## rhombohedral Mg3Cu2In2 (space group R-3m, rhombohedral)
DFT (LDA) results
calculated band gap: 0.00 eV